First-principles data

## 4H-SiC, interstitial Cl atom, 4H polytype, charge +1
GGA-PBEsol results
distance from Cl to Si (the 2nd to 3rd nearest Si): 2.42 Å
stretching force constant between Cl and Si (the 2nd to 3rd nearest Si): 4.8 eV/Å²